PbO₂ (lead oxide) (space group #62), gallium on the lead site (Ga_Pb), 1 of 8 replaced / DFT-HSE06 (remark: doubtful: it includes the strain energy of another functional's geometry) / substitution energy E_sub 0.16 eV
YFeB (yttrium iron boride) (space group #129), (101) surface plane, 12.7 Å slab / DFT-PBEsol / total magnetic moment per atom 0.16 μB per atom
Ca-Mg-Cu compound CaMgCu (space group #189), (10-10) surface plane, 6.5 Å slab / DFT-HSE06 (remark: doubtful: it includes the strain energy of another functional's geometry) / surface energy σ 0.78 J/m^2
Ca4AuSnN2 (space group Amm2) / PET-MAD-S 1.6 (machine-learned potential) / ΔEf -0.89 eV atom⁻¹
Yb-Ga-Al compound YbGa₂Al₂ (space group #139), (100) surface plane, 4.1 Å slab / DFT-r2SCAN / computed E_gap 0.00 eV
Sc-Ru-Co compound Sc₄RuCo (space group #97), neutral vacancy on the cobalt sublattice (V_Co), 24-atom supercell, elemental reference states / DFT-r2SCAN / energy of formation 1.13 eV
SrNi2Ge2 (space group I4/mmm), (101) surface, 15.3 Å film / vdW-DF2 / work function 4.49 eV
K2Pb2Ge2O7 (space group P-3), (10-10) surface, 10.0 Å film / DFT-r2SCAN / computed lowest direct band-gap energy E_dir 2.834 eV